Relaxed structures from a DFT study of an ordered monolayer of the amine C8H19N (R-NH2 → RNH2*, R = octyl) on bare rutile SnO2(110)

They can include metastable forms, forms that only their symmetry keeps from distorting, and reference structures, such as a clean host or a free molecule. Many lattices were held, and may come from another functional. Learned potentials proposed many of the starting structures, and made any amorphous part.

A slab (8 C, 19 H, 1 N, 32 O and 16 Sn atoms), relaxed in rev-vdW-DF2 with the first 24 atoms held:
76
Lattice="5.2423 3.6658 0 -3.8451 5.4987 0 0 0 42" pbc="T T F"
O 0.697 4.582 1
O 3.318 6.415 1
Sn -0.614 3.666 2.164
Sn 2.007 5.498 2.164
O 0.594 1.937 2.285
O 3.216 3.77 2.285
O -1.823 5.394 2.286
O 0.799 7.226 2.286
Sn 2.619 1.833 2.57
Sn 5.24 3.666 2.57
O 0.697 4.582 3.616
O 3.318 6.415 3.616
O 2.619 1.833 4.556
O 5.24 3.666 4.556
Sn 0.696 4.582 5.634
Sn 3.317 6.415 5.634
O 0.139 2.589 5.745
O 2.76 4.421 5.745
O -1.367 4.743 5.744
O 1.254 6.576 5.744
Sn 1.308 0.917 5.898
Sn 3.93 2.749 5.898
O 2.619 1.833 7.166
O 5.24 3.666 7.166
O -1.951 2.791 7.752
O 0.67 4.615 7.752
Sn 2.007 5.524 9.046
O 0.541 1.999 9.123
Sn -0.638 3.674 9.057
O 3.176 3.842 9.116
O -1.797 5.361 9.242
O 0.821 7.191 9.24
Sn 2.597 1.866 9.272
Sn 5.223 3.689 9.289
O 0.739 4.532 10.356
O 3.333 6.384 10.457
O 2.513 1.991 11.317
O 5.146 3.784 11.345
Sn 0.684 4.608 12.335
O -1.344 4.784 12.443
Sn -1.958 2.809 12.548
O 1.212 6.566 12.508
Sn 1.287 0.96 12.744
O 0.1 2.699 12.791
Sn 3.878 2.784 12.76
O 2.669 4.505 12.848
O -1.196 7.266 13.996
O 1.432 9.103 13.995
H 2.254 7.664 14.658
N -2.242 3.259 14.758
H -0.629 4.592 14.904
H 2.607 6.104 15.237
H 0.064 2.052 15.302
C -1.125 3.846 15.549
H 1.658 3.9 15.589
C -0.137 2.815 16.071
H -1.555 4.428 16.383
H 2.304 1.649 16.452
C 1.175 3.474 16.493
H 3.945 3.531 16.532
H -0.581 2.281 16.931
C 2.15 2.497 17.143
H 0.971 4.316 17.185
H 0.915 6.881 17.394
C 3.498 3.136 17.465
H -2.882 5.268 17.799
H 1.7 2.096 18.071
H 3.34 4.004 18.136
C 0.641 7.671 18.123
H -2.013 2.971 18.503
C 1.904 8.367 18.63
H 0.148 7.148 18.966
C -2.315 3.74 19.233
H -3.626 5.458 19.383
H -1.404 4.266 19.561
H 2.51 6.88 20.107

A slab (8 C, 19 H, 1 N, 32 O and 16 Sn atoms), relaxed in rev-vdW-DF2 with the first 24 atoms held:
76
Lattice="-6.4663 3.6658 0 -5.2423 -3.6658 0 0 0 42" pbc="T T F"
O -7.167 -0.917 1
O -4.546 0.916 1
Sn -5.856 0 2.164
Sn -3.235 1.833 2.164
O -4.648 -1.729 2.285
O -9.686 -0.105 2.286
O -2.027 0.104 2.285
O -7.065 1.728 2.286
Sn -2.623 -1.833 2.57
Sn -0.002 0 2.57
O -7.167 -0.917 3.616
O -4.546 0.916 3.616
O -2.624 -1.833 4.556
O -0.003 0 4.556
Sn -7.167 -0.917 5.634
Sn -4.546 0.916 5.634
O -5.103 -1.077 5.745
O -9.231 -0.756 5.744
O -2.482 0.756 5.745
O -6.61 1.077 5.744
Sn -3.934 -2.749 5.898
Sn -1.313 -0.916 5.898
O -2.623 -1.833 7.166
O -0.002 0 7.166
O -4.531 0.894 7.749
O -7.155 -0.938 7.751
Sn -5.861 -0.021 9.046
Sn -8.46 -1.835 9.05
O -9.642 -0.165 9.15
O -7.025 1.665 9.146
O -4.678 -1.69 9.218
O -2.055 0.148 9.217
Sn -9.079 1.818 9.285
Sn -6.457 3.647 9.288
O -4.571 0.946 10.351
O -7.175 -0.902 10.457
O -9.03 1.75 11.333
O -6.425 3.584 11.342
Sn -4.539 0.906 12.328
Sn -7.148 -0.952 12.545
O -5.072 -1.044 12.544
O -2.534 0.735 12.574
O -9.211 -0.834 12.703
Sn -10.388 0.896 12.765
O -6.524 1.025 12.8
Sn -7.775 2.715 12.771
O -5.324 -3.568 14.005
O -9.085 1.804 14.017
H -6.523 -2.227 14.841
N -6.832 -1.231 14.776
H -5.97 -0.69 14.928
H -4.357 2.033 14.864
H -8.093 0.24 15.556
C -7.834 -0.805 15.791
H -6.629 2.046 15.863
C -3.872 2.041 15.855
H -3.666 0.994 16.15
H -10.177 0.117 16.504
H -2.553 -1.279 16.758
H -7.348 -0.823 16.784
C -4.834 2.73 16.828
C -6.229 2.119 16.891
H -0.726 0.33 17.322
H -6.176 1.097 17.309
H -4.91 -0.931 17.65
C -7.181 2.968 17.734
C -2.144 -1.231 17.788
H -9.63 -0.914 17.842
H -8.603 1.393 18.162
H -3.041 0.662 18.336
C -4.505 -0.902 18.677
C -3.065 -0.391 18.674
H -6.782 3.058 18.764
H -4.56 -1.929 19.074
H -5.169 -0.268 19.286
H -2.672 -0.384 19.708
